PET-OMat-S (machine-learned potential) predicts that V4TiC5 in R-3m has a bulk modulus K of 288 GPa.